When a C atom (bonded to 3 H and O) of intact adsorbed MeOH on clean Ru(0001) surface (coverage = 0.99/nm2) is calculated with PBEsol ΔSCF on r²SCAN+rVV10 geometries (remark: not checked against measurements), the core-level C 1s binding-energy shift (relative to C bonded to 3 H and O in gaseous MeOH, after adding the adsorbate-free surface's work function) is -1.29 eV.

When a C atom (in a molecule with no bond to the surface; bonded to 3 H and Ga; C-Ga 1.98 Å; one of 2 alike) of intact adsorbed GaMe3 on amorphous SiO₂ with a surface OH density of 4.1 nm⁻² (coverage = 0.69/nm2) is calculated with r²SCAN ΔSCF on r²SCAN+rVV10 geometries (remark: not checked against measurements; one small patch, and a learned potential made the glass; the surface is metastable, as it has a lower form), the C 1s core-electron binding energy shift (ΔCEBE) from C attached to 3 H and one Ga in gaseous Me3Ga is -0.46 eV, the initial-state part of the C 1s shift (relative to C bonded to 3 H and Ga in gaseous GaMe3) is 0.28 eV and the final-state (screening) part of the C 1s shift (relative to C bonded to 3 H and Ga in gaseous GaMe3) is -0.74 eV.

When a C atom (in C9H17HfN2O3; bonded to 3 H and N; one of 4 alike) of the adsorbed product of the step O-Hf(C5H5)(NMe2)2* + O3 → O-Hf(NMe2)2(C5H5O3)* (earlier: HfCp(NMe2)3 binds at O-H and loses NMe2 as HNMe2) on hydroxylated m-HfO₂(-111) slab with 2.3 singly coordinated and 2.3 bridge-bonded OH groups per nm² of surface (coverage = 0.76/nm2) is calculated with HSE06 ΔSCF on r²SCAN+rVV10 geometries (remark: not checked against measurements; the product may have lower forms), the C 1s core-level shift relative to C bonded to 3 H and one N in gas-phase CpHf(NMe2)3 is -0.67 eV.